Computed values

DD-RSH-CAM gives Li on Zn's site in ZnSnSb2 in I-42d a (0/−1) defect level above the top of the valence band of 0.02 eV and a (0/−1) defect level below the bottom of the conduction band of 0.63 eV.